Calculated properties

PBE gives Ge7S3Se4 (R3m) (R3m order with 43% unlike pairs) an energy relative to the R3m order with 29% unlike pairs of -0.051 meV/atom.

PBEsol predicts that Zn4Mg3O7 (No. 160) (R3m order with 43% unlike pairs) (remark: doubtful: it includes the strain energy of another functional's geometry) has an energy relative to the R3m order with 29% unlike pairs of -1.157 meV/atom.